DFT results

When unstrained MnO (NaCl type, rhombohedrally distorted, R-3m) is measured, the ordered moment is 4.7 μB (for Mn).
Task: estimate the DFT (r2SCAN) result for MnO (manganous oxide) (R-3m, No. 166) (-3.6% biaxial (0001) strain at constant perpendicular cell length).
Answer: highest zone-centre vibration of the computed cell 524.2 cm⁻¹, largest spin moment on one atom 4.405 μB, energy relative to the unstrained cell 38.18 meV/atom and mean in-plane stress, positive in tension -17.33 GPa

Task: estimate the PET-OMat-S (machine-learned potential) result for MnCo2Al2Ga2 (F222).
Answer: highest zone-centre vibration of the computed cell 394.9 cm⁻¹ and energy relative to the P4mm order -0.092 meV/atom

Q: What does SevenNet-0 (machine-learned potential) give for BaLaFeRuO6 (P-421m, No. 113)?
A: The highest zone-centre vibration of the computed cell is 607.8 cm⁻¹ and the energy relative to the I-4 order is 3.967 meV/atom.

Task: estimate the SevenNet-0 (machine-learned potential) result for CrNi2Al (P42/mmc).
Answer: highest zone-centre vibration of the computed cell 380.4 cm⁻¹ and energy relative to the Fm-3m order 102.7 meV/atom

Q: What does PET-OMat-S (machine-learned potential) give for KNaMnH6 (P4/nmm)?
A: The highest zone-centre vibration of the computed cell is 1756 cm⁻¹ and the energy relative to the F-43m order is -10.23 meV/atom.

Task: estimate the MACE-MPA-0 (machine-learned potential) result for ZrMn2Cu3 (P4/mmm, No. 123).
Answer: highest zone-centre vibration of the computed cell 218.2 cm⁻¹

Task: estimate the PET-OMat-S (machine-learned potential) result for HfZnMn (I4mm).
Answer: highest zone-centre vibration of the computed cell 196.8 cm⁻¹

Task: estimate the DFT (LDA) result for CsNa2OCl (P4/mbm, No. 127).
Answer: highest zone-centre vibration of the computed cell 346.4 cm⁻¹

Task: estimate the MACE-MPA-0 (machine-learned potential) result for Ga6IrTeSe (P-62m, No. 189).
Answer: highest zone-centre vibration of the computed cell 201.9 cm⁻¹ and energy relative to the P-62c order 1.713 meV/atom

Q: What does PET-OMat-S (machine-learned potential) give for CsTlRuBr6 (P4/nmm, No. 129)?
A: The highest zone-centre vibration of the computed cell is 228.7 cm⁻¹ and the energy relative to the F-43m order is -5.085 meV/atom.

Q: What does DFT-PBEsol give for Cs4AsI (Imma, No. 74)?
A: The highest zone-centre vibration of the computed cell is 109.9 cm⁻¹ and the energy relative to the R-3m order is -4.930 meV/atom.

Task: estimate the SevenNet-l3i5 (machine-learned potential) result for CaPdAgSn2 (F222, No. 22) (F222 ordering).
Answer: highest zone-centre vibration of the computed cell 189.5 cm⁻¹ and energy relative to the I-4m2 order -8.025 meV/atom